First-principles data

Calculations on HfZr3N4Se2 in Cm with r2SCAN yield a CBM effective mass of 0.42 mₑ.

Calculations on francium potassium yttrium chloride (Fr2KYCl6) in Fm-3m with r2SCAN yield a CBM effective mass of 0.39 mₑ.

Calculations on PtS2Cl2 in C2/m with rev-vdW-DF2 yield a CBM effective mass of 1.04 mₑ.

With r2SCAN, we obtain for K2Ca2I5Br in P1 a CBM effective mass of 0.34 mₑ.

Calculations on Mo3Se3S2Te in P1 with r2SCAN+rVV10 (remark: doubtful) yield a CBM effective mass of 0.72 mₑ.

Calculations on PbSnSTe in C2/m with HSE06 (remark: doubtful) yield a CBM effective mass of 0.12 mₑ.

Calculations on tin lead telluride (SnPb5Te6) in P-31m with LAK (remark: doubtful: the gap is so narrow that the bands may be inverted) yield a CBM effective mass of 0.10 mₑ.

With r2SCAN, we obtain for calcium magnesium tin germanide (Ca4Mg4SnGe3) in I4mm (remark: doubtful) a CBM effective mass of 0.46 mₑ.

Calculations on MgIn2Se2S2 in P1 with LDA yield a CBM effective mass of 0.16 mₑ.

With r2SCAN, we obtain for Ba2SeH2 in P-3m1 a CBM effective mass of 0.66 mₑ.

With PBEsol, we obtain for BaGeF6 in Fm-3m a CBM effective mass of 0.67 mₑ.

With PBEsol, we obtain for Cs2SCl6 in Fm-3m a CBM effective mass of 0.63 mₑ.